First-principles data

Be1 Se1 Te2 Zn2 in No. 8 | HSE06 | average nearest-neighbor distance around Te (CN = 4): 2.573 Å | average nearest-neighbor distance around Se (CN = 4): 2.447 Å
orthorhombic CaGeO<sub>3</sub> perovskite, lead replacing germanium (Pb<sub>Ge</sub>), on 1 of 8 sublattice sites | AM05 (remark: doubtful: it includes the strain energy of another functional's geometry) | substitutional energy: 3.3 eV
Ca1 Cu4 Mg2, (100)-oriented film, thickness t ≈ 13 Å (ordered-cell indices), Ag substitution at the outermost Cu sites | HSE06 | computed bandgap energy: 0.0 eV
Ga1 In3 S4 in No. 6, neutral indium-site vacancy (V<sub>In</sub>) (site 1 of 3), 32-atom host supercell | r²SCAN | net μ<sub>spin</sub> per cell: 0.998 μB | maximum atom-resolved spin moment: 0.390 μB
Cd1 Hg4 Se2 Te3 in No. 119, (100) surface plane, 9.0 Å slab | r2SCAN+D4 | VBM depth below vacuum: 5.3 eV
Cs2 F5 Nb1 O1 Rb1 in No. 107, (100) surface plane, 13.3 Å slab | r2SCAN+D3(BJ)-ATM (remark: doubtful: the average over energy may be far from the value at the Fermi level itself, and can even change the other way) | DOS near E<sub>F</sub> (about ±0.2 eV): 0.605 states/eV per atom
antiferrodistortive SrTiO<sub>3</sub>, vanadium replacing strontium, on 1 of 8 sublattice sites | HSE06 | computed energy separation between the highest filled and lowest empty states: 1.437 eV | net μ<sub>spin</sub> per cell: 3 μB
C2 Ga2 Ti5 Zr1 in No. 38 | GGA-PBEsol | V/N: 14 Å³/atom
Al3 In2 P4 Sb1 in No. 8 | PET-OMat-S (machine-learned potential) | incompressibility: 64 GPa
Cu3 Pd3 Sn2 in No. 25 | r2SCAN+SOC | DOS near E<sub>F</sub> (about ±0.4 eV): 0.346 states/eV per atom
Hf1 Si6 Ta1 V1 in No. 3, niobium replacing tantalum (Nb<sub>Ta</sub>), on 1 of 4 sublattice sites | r²SCAN | substitutional energy: -0.2 eV
As1 Fe2 Ni1 in No. 139 | BLYP | computed bandgap energy: 0.0 eV
In1 Mg3 Pd1 in No. 12, (110) surface plane, 8.3 Å slab | r²SCAN | average nearest-neighbor distance: 2.700 Å | vertical distance between the film's topmost and bottommost nuclei: 6.941 Å | shortest interatomic distance: 2.565 Å
Cu6 Pd5 Pt1 in No. 65, (010) surface plane, 6.3 Å slab | r²SCAN | surface energy: 1.7 J m⁻²
RuNi3Cu2 in P3m1, (11-20) surface, 6.3 Å film | r²SCAN | magnetic moment per atom: 0.5 Bohr magnetons per atom
As1 Hf1 P1 Zr1 in No. 164, tantalum replacing hafnium (Ta<sub>Hf</sub>), on 1 of 8 sublattice sites | MS-PBEl | DOS near E<sub>F</sub> (about ±0.4 eV): 0.264 states/eV per atom
Ag4 Al1 Mg3 in No. 166, neutral silver-site vacancy (V<sub>Ag</sub>) (next to 6 Ag, 1 Al and 7 Mg), 32-atom supercell, referenced to the pure elements | r²SCAN | defect formation energy: 0.7 eV
La2Rh2In in P4/mbm, Ce substituting for La, 1 in 12 | r²SCAN | substitutional energy: -0.2 eV
Al3 Cu4 in No. 148 | r²SCAN | DOS near E<sub>F</sub> (about ±0.4 eV): 0.174 states/eV per atom
Cu1 Ni1 P2 Sr2 in No. 187, (11-20) surface plane, 5.9 Å slab | HSE06 | DOS near E<sub>F</sub> (about ±0.2 eV): 0.123 states/eV per atom
RuNi7 in Fm-3m, Pt substituting for Ru, 1 in 4 | GGA-PBEsol | substitutional energy: -0.9 eV
Al6 In1 N8 Y1 in No. 6 | TM | computed largest energy gap near the Fermi level: 2.002 eV | computed energy separation between the highest filled and lowest empty states: 2.002 eV
Ir1 Pd2 Sn4 in No. 166, (10-11) surface plane, 10.8 Å slab | r²SCAN | average nearest-neighbor distance: 2.672 Å | vertical distance between the film's topmost and bottommost nuclei: 9.228 Å | shortest interatomic distance: 2.606 Å
Fe1 Ge2 In3 Sc3 in No. 157, neutral indium antisite on the scandium site (In<sub>Sc</sub>), 27-atom supercell, referenced to the pure elements | GGA-PBEsol | defect formation energy: 2.3 eV
Au2 Ga2 Sn1 in No. 194 | PET-MAD-S 1.6 (machine-learned potential) | incompressibility: 82 GPa
Al2 Ni1 Ti1 in No. 156 | BEEF-vdW | DOS near E<sub>F</sub> (about ±0.2 eV): 0.527 states/eV per atom | average Fermi velocity: 2.060 10⁵ m/s
Rh2Ni3 in R-3m, (10-11) surface, 6.7 Å film | r²SCAN (remark: doubtful) | surface energy: 2.4 J m⁻²
Pt2 Se8 Sn1 Ti1 in No. 8 | r2SCAN+D3(BJ) | computed lowest direct band-gap energy E<sub>dir</sub>: 0.707 eV
Ge1 Si1 in No. 186, manganese replacing silicon (Mn<sub>Si</sub>) (site 1 of 3), on 1 of 18 sublattice sites | PBEsol0 (remark: doubtful: the moment doesn't fit the electron count, so bands are partly filled on this k-mesh) | computed energy separation between the highest filled and lowest empty states: 0.000 eV | net μ<sub>spin</sub> per cell: 4 μB | maximum atom-resolved spin moment: 4.006 μB
Au2 Ca3 Sb4 Zn2 in No. 164, neutral antimony antisite on the zinc site (Sb<sub>Zn</sub>), 44-atom host supercell | GGA-PBEsol | DOS near E<sub>F</sub> (about ±0.4 eV): 0.183 states/eV per atom
Cl2 Cs1 F1 Hg1 in No. 11, (010) surface plane, 4.5 Å slab | LDA (remark: doubtful: the cells may differ in a second way, such as a distortion that only some of them made, so their differences needn't come from the stated change) | EA: 3.2 eV
Mo1 N2 V1 in No. 25 | r²SCAN | V/N: 9 Å³/atom